Sr2(O2)F2 (space group C2/m)
functional: r2SCAN meta-GGA
volume: 15.5 Å³ per atom

Fe13Pb3 (space group Pm-3m)
functional: r2SCAN meta-GGA
volume: 14.1 Å³ per atom

CaPd2Si2 (space group I4/mmm)
functional: r2SCAN meta-GGA
volume: 17.4 Å³ per atom

Ca3C3Cl2 (space group Cmcm)
functional: r2SCAN+rVV10
volume: 18.2 Å³ per atom

Bi3InS6 (space group P21/m)
functional: rev-vdW-DF2
volume: 24.5 Å³ per atom

K2SiSe4 (space group C2/m)
functional: r2SCAN+rVV10
volume: 29.9 Å³ per atom

Zr2RhAu3 (space group P4/mmm)
functional: r2SCAN meta-GGA
volume: 18.3 Å³ per atom

Cs3Y3HgCd2Se9 (space group Cmcm)
functional: r2SCAN+rVV10
volume: 31.0 Å³ per atom

PuCu4Ga (space group Cmmm)
functional: r2SCAN meta-GGA
volume: 15.3 Å³ per atom

Sc2N (space group P-3m1)
functional: r2SCAN meta-GGA
volume: 16.1 Å³ per atom

Cu2BeSnTe4 (space group I-42m)
functional: r2SCAN+rVV10
volume: 26.6 Å³ per atom

GeAs4Te8 (space group F-43m)
functional: r2SCAN+rVV10
volume: 31.3 Å³ per atom

La4GeTe3 (space group Cmmm)
functional: r2SCAN meta-GGA
volume: 33.7 Å³ per atom

Mg8Cd4Zn3SnS16 (space group Cm), spin-unpolarized
functional: r2SCANh
volume: 23.0 Å³ per atom

pyrochlore Sm2Ti2O7
functional: DFT (PBEsol)
volume: 12.0 Å³ per atom

Hf2AlSi (space group Amm2)
functional: r2SCAN meta-GGA
volume: 18.0 Å³ per atom

AgSi2P3 (space group Cc)
functional: r2SCAN+rVV10
volume: 19.2 Å³ per atom

Sr4Nb3O10 (space group P2_1/c)
functional: r2SCAN+rVV10
volume: 13.6 Å³ per atom

ZrZn2Sn (space group P4/mmm)
functional: r2SCAN meta-GGA
volume: 18.1 Å³ per atom

Pb3GeS4 (space group Pm)
functional: r2SCAN meta-GGA
volume: 25.6 Å³ per atom

Cu12OsO4(PO4)3 (space group P1)
functional: r2SCAN meta-GGA
volume: 11.4 Å³ per atom

Ni16Sn15GeO48 (space group R3)
functional: r2SCAN+U
volume: 11.1 Å³ per atom

PtGeS (space group Pca2_1)
functional: r2SCAN meta-GGA
volume: 17.1 Å³ per atom

Zr4NbC4 (space group I4/m)
functional: r2SCAN meta-GGA
volume: 14.1 Å³ per atom